| formula | space group | case | theory | remark | result |
|---|---|---|---|---|---|
| EuGaO₃ | No. 12 | - | DFT (PBEsol) | - | minimum first-shell coordination distance d_min of Eu 2.302 Å; distance from europium to the furthest atom in its first coordination sphere 2.396 Å |
| ScSbTe3 | - | sheet | DFT (PBE) | doubtful | calculated minimum direct energy gap 0.938 eV |
| AlNbO₄ (aluminium niobate) | No. 13 | - | DFT (PBEsol) | - | volume per atom 10.0 A^3/atom |
| Ga₂AlInAs₃Sb | No. 25 | -1.5% biaxial strain in the (010) plane | DFT (PBE) | - | mean density of states in a window of roughly ±0.2 eV centred on E_F 0.012 states/eV per atom |
| KTiHf₂O₆ | No. 225 | - | DFT (PBE) | - | elastic constant C44 55.10 GPa; highest spin magnetic moment among all atomic sites 1.259 μ_B; Voigt-Reuss-Hill Poisson ratio ν_VRH 0.281; aggregate compressional wave velocity V_P 6.411 km/s; v_t (polycrystal) 3.538 km/s; θ_D from elastic constants 488.5 K |
| manganese(II) titanate-II | - | - | BLYP | - | magnetization M 0.00 μ_B/atom |
| GaAl | No. 164 | - | BLYP | - | calculated energy band gap 0.00 eV |
| K₂V₂Sb₂O₇ | No. 164 | - | DFT (r2SCAN) | - | highest spin magnetic moment among all atomic sites 1.740 μ_B |